Calculated properties

* In$_{6}$Te$_{3}$SeS$_{2}$, 2D sheet: r2SCAN mixing enthalpy ΔH$_{mix}$ with respect to In$_{2}$TeSe and In$_{2}$TeS in the same 2D structure -1.070 meV/atom